Computed values

With HSE06, we obtain for Lu2TeSI2 (P2_1/m, monoclinic) a formation enthalpy of -1.8 eV atom⁻¹.

Calculations on SrBON (R3c, rhombohedral) with HSE06 yield a formation enthalpy of -2.0 eV atom⁻¹.

With r2SCAN, we obtain for Ga4ZnCd2Cu4Na (P4/mbm, tetragonal) a formation enthalpy of -0.1 eV atom⁻¹.

With r2SCAN, we obtain for Ru3V (R-3m, rhombohedral) a formation enthalpy of 0.0 eV atom⁻¹.

With r2SCAN, we obtain for HfAlLaCaO6 (P2_1, monoclinic) a formation enthalpy of -3.6 eV atom⁻¹.

With r2SCAN, we obtain for ZnCdMgAs2 (P3m1, trigonal) a formation enthalpy of -0.4 eV atom⁻¹.

Calculations on AlMg2LiTeSe3 (R-3m, rhombohedral) with r2SCAN+rVV10 yield a formation enthalpy of -1.2 eV atom⁻¹.

With r2SCAN+rVV10, we obtain for Cs2TeF6 (Fm-3m, cubic) a formation enthalpy of -2.6 eV atom⁻¹.

Calculations on Li29Mg6Ni4 (I4/mmm) with r2SCAN yield a formation enthalpy of 0.0 eV atom⁻¹.

Calculations on Zn47Cr15Sn2N64 (Cm) with r2SCAN yield a formation enthalpy of -0.2 eV atom⁻¹.

With r2SCAN+rVV10, we obtain for SnHgCu2Te4 (Pnma, orthorhombic) a formation enthalpy of -0.1 eV atom⁻¹.

With r2SCAN, we obtain for Pd3AuB (Pm-3m) a formation enthalpy of -0.1 eV atom⁻¹.